Simulation summary

monoclinic W8Mo2Fe (C2/m)
functional: r²SCAN
average volume per atom: 15.6 Å³ per atom

tetragonal K2CdFeO4 (I-4)
functional: r2SCAN+U
average volume per atom: 16.1 Å³ per atom

tetragonal Ba2PdAg (P4/mmm)
functional: r²SCAN
average volume per atom: 31.2 Å³ per atom

orthorhombic Y3RhPt2Ga2Sn (Amm2)
functional: r²SCAN
average volume per atom: 20.0 Å³ per atom

orthorhombic FeCoNiPt (Pmmm)
functional: r²SCAN
average volume per atom: 12.3 Å³ per atom

Zr4TiAg (P4/mmm)
functional: r²SCAN
average volume per atom: 21.4 Å³ per atom

monoclinic UTiBr6 (C2/m)
functional: r2SCAN+U+rVV10
average volume per atom: 31.3 Å³ per atom

hexagonal Dy2NiAs2 (P63/mmc)
functional: r²SCAN
average volume per atom: 20.4 Å³ per atom

hexagonal Y3Pd2AuIn3 (P-62m)
functional: r²SCAN
average volume per atom: 22.1 Å³ per atom

orthorhombic Sc3Mo (Pnma)
functional: r²SCAN
average volume per atom: 22.1 Å³ per atom

triclinic C16H38I2N4O2 (P-1)
functional: r2SCAN+rVV10
average volume per atom: 8.7 Å³ per atom

monoclinic Cs5Bi2Te5 (C2/m)
functional: r2SCAN+rVV10
average volume per atom: 47.9 Å³ per atom

tetragonal Sr2CuO2(CO3) (I4/m)
functional: r2SCAN+U
average volume per atom: 12.7 Å³ per atom

Ca3MnO4 (Pmmm)
functional: r2SCAN+U
average volume per atom: 13.0 Å³ per atom

hexagonal Am2AtBr3 (P63mc)
functional: r2SCAN+rVV10
average volume per atom: 37.2 Å³ per atom

hexagonal CrNiSi (P-62m)
functional: r²SCAN
average volume per atom: 12.2 Å³ per atom

monoclinic La6NiOs2Br3 (C2/m)
functional: r2SCAN+rVV10
average volume per atom: 28.9 Å³ per atom

monoclinic La3Pd2Sn4 (C2/m)
functional: r²SCAN
average volume per atom: 26.7 Å³ per atom

hexagonal La3HfSb5 (P63/mcm)
functional: r2SCAN+rVV10
average volume per atom: 28.3 Å³ per atom

Hf2Zr4C3S3 (C2/c)
functional: r²SCAN
average volume per atom: 15.3 Å³ per atom

orthorhombic TlAgF2 (Amm2)
functional: r²SCAN
average volume per atom: 16.8 Å³ per atom

triclinic NaAc(SO4)2 (P-1)
functional: r²SCAN
average volume per atom: 13.3 Å³ per atom

rhombohedral K2TlSmI6 (R3)
functional: r2SCAN+rVV10
average volume per atom: 46.3 Å³ per atom

Y8GeSb5 (I-4)
functional: r2SCAN+rVV10
average volume per atom: 27.2 Å³ per atom